Computed values

Q: What does PBEsol give for Rh4Y3CeP4 [C2] (biaxially strained by +2% in the (001) plane)?
A: The strain energy is 9.648 meV per atom and the direction-averaged in-plane stress σ_ip (positive for tension) is 4.195 GPa.

Task: estimate the SCAN+rVV10 result for potassium hexafluoropalladate(IV) [Fm-3m].
Answer: conduction-band effective mass 1.80 m₀